DFT results

LDA run on ordered Ge₀.₂₅Si₀.₇₅O₂ in No. 5, neutral Va_{O} (site 2 of 4), 24-atom cell finished: computed widest gap in the density of states around E_F = 5.147 eV, computed ε(lowest unoccupied) − ε(highest occupied) = 5.147 eV
HSE03 run on ordered Mg₀.₈₇₅Zn₀.₁₂₅O in No. 65 finished: computed widest gap in the density of states around E_F = 5.561 eV, computed ε(lowest unoccupied) − ε(highest occupied) = 5.561 eV
GGA-PBEsol run on ordered ZnS₀.₂Te₀.₈ in No. 160 finished: computed widest gap in the density of states around E_F = 0.495 eV, computed ε(lowest unoccupied) − ε(highest occupied) = 0.495 eV
r²SCAN run on Zr₃GeO₈ in No. 121, neutral Ge_{Zr} (8-fold site), 24-atom cell finished: computed widest gap in the density of states around E_F = 2.614 eV, computed ε(lowest unoccupied) − ε(highest occupied) = 2.614 eV